Calculated properties

We ran r2SCAN on the 12 Ga atoms in amorphous In-Ga-Zn oxide (In:Ga:Zn = 4:1:1) (defect-free, quenched sample 5) (remark: not checked against measurements; a learned potential made the glass) and found that its mean initial-state Ga 1s binding-energy shift (of the 7 bonded to 4 O, relative to the mean of all) is -0.04 eV and its mean initial-state Ga 1s binding-energy shift (of the 5 bonded to 5 O, relative to the mean of all) is 0.06 eV.